Simulation summary

Q: What does r2SCAN meta-GGA give for Cs2AuH5 [I4mm]?
A: The orientationally averaged effective hole mass (harmonic average) is 1.496 mₑ.